First-principles data

We ran r²SCAN on a Ga atom (bonded to 3 O and 1 H; to 4 O without the defect; 1.68 Å from the defect) at an O vacancy holding two H (charge 0; as two H on metals; the missing O was bonded to 3 Ga; nearest metals Ga at 1.9 Å, Ga at 2.0 Å, Ga at 2.1 Å, Ga at 3.7 Å and Ga at 3.9 Å) in amorphous oxide of In and Ga in the atomic ratio 1:5 (remark: not checked against measurements; a learned potential made the glass; with the core hole its sign may differ) and found that its Ga 1s XPS binding energy shift (initial-state approximation) referenced to the mean of all Ga sites in the defect-free film is 0.73 eV and its initial-state ΔBE(Ga 1s) vs. the same atom without the defect is 0.35 eV.

We ran r²SCAN on a Zn atom (bonded to 5 O; to 4 O without the defect; 4.00 Å from the defect) at interstitial H (charge -1; as a hydroxyl; nearest metals Zn at 2.3 Å, Zn at 2.5 Å, In at 2.6 Å, In at 2.6 Å and In at 2.8 Å) in amorphous oxide of In and Zn in the atomic ratio 1:2 (remark: such values missed their lab check; a learned potential made the glass; it may ionize in a larger cell; metals trap two of the electrons, and in HSE06 such forms are almost never as stable as charge +1; includes a lasting rearrangement of the glass) and found that its ⁶⁷Zn C_Q is -14.3 MHz and its EFG tensor asymmetry is 0.58.

When the band of the symmetric Mo-Cl stretch of Cl bonded to Mo (one mode per cell) at the reacting site before the step O-MoCl4* + BEt3 → O-MoEtCl3* + BEt2Cl (earlier: MoCl5 binds at O-H and loses Cl as HCl) on SiO₂(101) (α-cristobalite, 4.9 single silanols/nm²) (in-plane cell area of 1.6 nm²) is calculated with r2SCAN+rVV10, the average bond length for the stretching mode is 2.256 Å and the Cartesian force constant of the bonded pair projected onto the bond axis is 13.9 eV/Å².

We ran r2SCAN+rVV10 on rev-vdW-DF2 geometries on an ordered monolayer of the carboxylic acid C9H18O2 (R-COOH → RCOO* + H*, R = octyl, H* on a surface anion) on bare monoclinic ZrO2(001) (remark: not checked against measurements; the surface may rebuild to a lower form; a small difference, which magnifies errors; at one density or more, includes a rearrangement of the surface) and found that its ΔE per added molecule (2.48 → 3.73 molecules/nm², ΔE < 0 favorable) is -2.8 eV.

When a silver substitutional (AgAu) in Au (gold) (Fm3̄m, #225) is calculated with r²SCAN, the Bader charge on Ag is 0.30 e, the local magnetic moment on Ag is 0 μ_B and the minimum Ag-Au distance is 2.91 Å.

When the etch step (*N)Si(OH)3 + H2O(g) → *NH + Si(OH)4(g) (H2O breaking the last Si-N back bond, with a neighbouring group of the surface as the proton's relay; once the site has reacted with 2 H2O) on NH₂/NH-terminated β-Si₃N₄(0001) (6.0 NH₂/nm², 6.0 NH/nm²) (simulation cell of 1.50 nm²) is calculated with transition-state theory on HSE06-D3(BJ)//r2SCAN+rVV10 with a ωB97M-V cluster correction (remark: r2SCAN+rVV10 missed its lab check on barriers; a lower path may exist), the log10 reaction rate (s⁻¹ per free site, from gas, 1 Torr, 25 °C) is -17.8, the log10 reaction rate (s⁻¹ per free site, from gas, 1 Torr, 250 °C) is -8.0, the log10 reaction rate (s⁻¹ per free site, from gas, 1 Torr, 600 °C) is -2.7, the log10 of the elementary-step rate constant in s⁻¹ from the adsorbed state at T = 25 °C is -15.3, the log10 of the elementary-step rate constant in s⁻¹ from the adsorbed state at T = 250 °C is -2.0 and the log10 of the elementary-step rate constant in s⁻¹ from the adsorbed state at T = 600 °C is 5.1.

When antisite gallium on the phosphorus sublattice (GaP) in zinc blende gallium phosphide (charge 0, spin 1, about C3v symmetry, nucleus: Ga with 4 Ga at 2.35 to 2.50 Å, part of the defect and with the most spin) is calculated with r2SCAN on HSE06 geometries (remark: the ground state is unsure), the local spin population from Voronoi analysis is 0.514 electrons.

When Cd substituting for Al at the Σ7 (321)[-111] symmetric tilt grain boundary in fcc Al (one Cd atom per 0.30 nm² of boundary, pulled along its normal at 0 K with the lateral lattice held, 52-site bicrystal 4.9 Å across at its narrowest with boundaries 14 Å apart, strain counted from the clean bicrystal's length, tension positive) is calculated with r²SCAN, the normal stress σ_n (ε = 13.5%) is 5.6 GPa, the normal stress σ_n (ε = 18%) is 6.0 GPa and the normal stress σ_n (ε = 21%) is 6.9 GPa.

We ran RPBE on rescaled r2SCAN geometries on a free-standing 0.7 nm thick (112) film of Al3Hf (I4/mmm) (D022 structure, 3 atomic layers) (remark: this method missed its lab check on elements' work functions) and found that its work function is 3.92 eV.

We ran CCSD(T)//ωB97X-D3(BJ) on the metathesis reaction VOCl₃ + SiH(CH₃)₃ → VH(O)Cl₂ + SiCl(CH₃)₃ in the gas phase (remark: not checked against measurements) and found that its ΔH_r(T = 298 K) is 18.5 kJ mol⁻¹.

We ran r²SCAN on an O atom (bonded to 2 In and 2 Ga; 3.74 Å from the defect) at an O vacancy holding one H (charge -1; as H on metal; the missing O was bonded to 1 In and 2 Ga; nearest metals Ga at 1.8 Å, Ga at 2.0 Å, In at 2.4 Å, Ga at 2.8 Å and In at 3.1 Å) in amorphous oxide of In and Ga in the atomic ratio 2:1 (remark: such values missed their lab check; a learned potential made the glass; it may ionize in a larger cell; metals trap two of the electrons, and in HSE06 such forms are almost never as stable as charge +1; the sign means little, as η is near 1) and found that its ¹⁷O quadrupole coupling C_Q (eQV_zz/h) is -1.53 MHz and its EFG tensor asymmetry is 0.94.

When a freestanding 1.17 nm thick membrane with (110) surface orientation, made of Nb (niobium) (Im3̄m, #229) (slab of 5 atomic layers, ordered O adlayer (6.4 atoms/nm²) on the top surface, 300 K, transport along [001]) is calculated with r²SCAN (remark: not checked against measurements), the Sharvin conductance per unit width with E_F shifted by -0.2 eV is 21.0 G₀/nm, the Sharvin conductance per unit width with E_F shifted by -0.1 eV is 20.1 G₀/nm, the Sharvin conductance per unit width with E_F shifted by +0.1 eV is 19.6 G₀/nm and the Sharvin conductance per unit width with E_F shifted by +0.2 eV is 19.8 G₀/nm.

We ran TASK on r2SCAN+rVV10 geometries on 2H-WS₂ (space group P63/mmc) with Cl replacing 1.56% of the S atoms (5.7×10²⁰ cm⁻³) (bulk vdW solid, neutral dopant array, undoped-host lattice parameters from r2SCAN+rVV10, site point group m, SOC off) (remark: not checked against measurements; another form is close in energy, and other methods may prefer it; other states lie between the host-like edges) and found that its calculated doped-minus-undoped band gap difference using the host-like band edges is -0.031 eV.

When an orthorhombic (Pca2_1) Hf₀.₅Zr₀.₅O₂(001) ferroelectric capacitor with Cr(110) electrodes at zero bias (8 cation planes thick, ordered alloy, bcc Cr strained to fit the film, abrupt single-domain model, polarization counted from cubic fluorite, at the interface that the polarization points away from) is calculated with r2SCAN+rVV10 (remark: not checked against measurements; the electrode is strained by up to 5.4%), the interfacial Zr–Cr contact density (Zr in the film, Cr in the electrode) is 16.4 per nm², the minimum d(Zr–Cr) across the interface (film Zr, electrode Cr) is 2.94 Å and the average length of interfacial contacts between Zr atoms of the film and Cr atoms of the electrode is 3.24 Å.

We ran r²SCAN on a Zn atom (bonded to 3 O; to 5 O without the defect; 2.33 Å from the defect) at an O vacancy holding two H (charge +2; as one H on metal and a hydroxyl; the missing O was bonded to 1 Ga and 3 Zn; nearest metals Zn at 1.9 Å, Zn at 2.0 Å, Zn at 2.3 Å, Ga at 3.1 Å and Zn at 3.4 Å) in amorphous In-Ga-Zn oxide (In:Ga:Zn = 2:1:3) (remark: such values missed their lab check; a learned potential made the glass) and found that its ⁶⁷Zn C_Q is 39.7 MHz and its EFG tensor asymmetry is 0.81.

We ran GGA-PBEsol on an NbOI2-type monolayer of NbOClBr (Cl and Br on alternate bridges, with the metals paired across Cl) (uniform polarization reversal at fixed lattice) (remark: not checked against measurements) and found that its polarisation switching barrier is 14.64 meV per 8-atom cell.